r2SCAN+D3(BJ) run on TiPt2S3Se3 (Cm, no. 8) (remark: doubtful) finished: hole mass (harmonic mean over directions) = 0.499 m_e
GGA-PBEsol run on MgCa4O5 (I4/m) finished: hole mass (harmonic mean over directions) = 0.841 m_e, shear modulus (Hill average) = 82.77 GPa, Young's modulus (Hill average) = 201.9 GPa, elastic constant C11 = 233.0 GPa, elastic constant C12 = 67.29 GPa
PBEsol+D3 run on CaZn2O3 (Immm, no. 71) finished: hole mass (harmonic mean over directions) = 1.112 m_e
DFT-LDA run on MgInAlO4 (R3m, no. 160) finished: hole mass (harmonic mean over directions) = 2.496 m_e
DFT-LDA run on Cs2PoBr2Cl4 (I4/mmm) finished: hole mass (harmonic mean over directions) = 1.574 m_e
HISS run on Sc4PN3 (Pm-3m, no. 221) (remark: doubtful: the gap is so narrow that the bands may be inverted) finished: hole mass (harmonic mean over directions) = 0.113 m_e
vdW-DF2 run on ScBr2Cl (C2/m, no. 12) finished: hole mass (harmonic mean over directions) = 1.235 m_e, highest zone-centre vibration of the computed cell = 298.2 cm⁻¹
vdW-DF2 run on KBeAs (P-6m2, no. 187) finished: hole mass (harmonic mean over directions) = 0.395 m_e, shear modulus (Hill average) = 28.40 GPa, Young's modulus (Hill average) = 68.12 GPa, elastic constant C11 = 111.1 GPa, elastic constant C12 = 22.88 GPa
DFT-LDA run on RbGaGeCl6 (P312, no. 149) (remark: doubtful) finished: hole mass (harmonic mean over directions) = 5.011 m_e
GGA-PBEsol run on SrMg2F6 (P-31m) (remark: doubtful) finished: hole mass (harmonic mean over directions) = 5.601 m_e
WC run on Li2CdSnS3Se (Cm, no. 8) (remark: doubtful) finished: hole mass (harmonic mean over directions) = 0.575 m_e
GGA-PBEsol run on AgAu2TeSe3Br (Cm, no. 8) finished: hole mass (harmonic mean over directions) = 0.309 m_e, highest zone-centre vibration of the computed cell = 217.3 cm⁻¹, energy of mixing from Ag3TeSe3Br and Au3TeSe3Br in the R3m structure = -6.116 meV/atom
optB88-vdW run on Rb2CaMgSb2 (P-4m2, no. 115) (remark: doubtful) finished: hole mass (harmonic mean over directions) = 0.852 m_e
BEEF-vdW run on ordered SrSe0.4S0.4Te0.2 (Cm, no. 8) finished: hole mass (harmonic mean over directions) = 0.506 m_e, energy of mixing from Sr5Se4Te and Sr5S4Te in the I4/m structure = 4.541 meV/atom
r2SCAN-L run on Ca2HgO2Cl2 (C2/m, no. 12) finished: hole mass (harmonic mean over directions) = 2.173 m_e
r2SCAN meta-GGA run on Pb2SnSiAs4 (I-4) (remark: doubtful) finished: hole mass (harmonic mean over directions) = 0.513 m_e
DFT-LDA run on Ag5BiF8 (C2/m, no. 12) (remark: doubtful) finished: hole mass (harmonic mean over directions) = 5.541 m_e
GGA-PBEsol run on LiHfRhPb (F-43m, no. 216) finished: hole mass (harmonic mean over directions) = 0.558 m_e, shear modulus (Hill average) = 59.23 GPa, Young's modulus (Hill average) = 154.5 GPa, elastic constant C11 = 181.7 GPa, elastic constant C12 = 106.4 GPa
DFT-LDA run on Be2CuInTe4 (I-42m) finished: hole mass (harmonic mean over directions) = 0.213 m_e, shear modulus (Hill average) = 29.73 GPa, Young's modulus (Hill average) = 76.48 GPa, elastic constant C11 = 86.17 GPa, elastic constant C12 = 45.50 GPa
AK13 run on GaAl2BSb4 (Amm2, no. 38) (remark: doubtful: the gap is so narrow that the bands may be inverted) finished: hole mass (harmonic mean over directions) = 0.137 m_e
r2SCAN meta-GGA run on Ta4Rh4Ga2BiSb (I-4, no. 82) finished: hole mass (harmonic mean over directions) = 0.820 m_e
GGA-PBEsol run on CdPb3Ga4O10 (P1, no. 1) (remark: doubtful) finished: hole mass (harmonic mean over directions) = 1.869 m_e
GGA-PBEsol run on InAl4Sb5 (I-4) finished: hole mass (harmonic mean over directions) = 0.149 m_e, shear modulus (Hill average) = 27.22 GPa, Young's modulus (Hill average) = 69.43 GPa, elastic constant C11 = 82.26 GPa, elastic constant C12 = 33.09 GPa
mTASK run on GaAlS2Se (Cm) finished: hole mass (harmonic mean over directions) = 1.091 m_e
HSE06+D3(BJ) run on Ga3Al3TeSe2S3 (P31m, no. 157) finished: hole mass (harmonic mean over directions) = 0.429 m_e, shear modulus (Hill average) = 21.50 GPa, Young's modulus (Hill average) = 53.99 GPa, highest zone-centre vibration of the computed cell = 437.9 cm⁻¹, energy of mixing from GaAlTeS and GaAlSeS in the P3m1 structure = -0.936 meV/atom, Poisson's ratio (Hill average) = 0.256
GGA-PBEsol run on Cd5ZnSTe5 (P3m1) (remark: doubtful: the gap is so narrow that the bands may be inverted) finished: hole mass (harmonic mean over directions) = 0.149 m_e
r2SCAN meta-GGA run on ordered Sr0.25Ca0.75S (Cmmm, no. 65) finished: hole mass (harmonic mean over directions) = 0.533 m_e
r2SCAN+rVV10 run on PbFe2I6 (C2/m) (remark: doubtful) finished: hole mass (harmonic mean over directions) = 3.451 m_e
GGA-PBEsol run on CsBe4As3 (P4/mmm, no. 123) finished: hole mass (harmonic mean over directions) = 0.245 m_e, shear modulus (Hill average) = 36.49 GPa, Young's modulus (Hill average) = 87.88 GPa, elastic constant C11 = 132.8 GPa, elastic constant C12 = 7.41 GPa
r2SCAN+rVV10 run on BaMgW2O8 (I-4m2, no. 119) (remark: doubtful) finished: hole mass (harmonic mean over directions) = 2.028 m_e
GGA-PBEsol run on Al3AsSb2 (P3m1) finished: hole mass (harmonic mean over directions) = 0.182 m_e, shear modulus (Hill average) = 31.26 GPa, Young's modulus (Hill average) = 79.54 GPa, elastic constant C11 = 104.7 GPa, elastic constant C12 = 36.75 GPa
r2SCAN+D3(BJ)-ATM+SOC run on CsCdYF6 (P312, no. 149) (remark: doubtful) finished: hole mass (harmonic mean over directions) = 5.970 m_e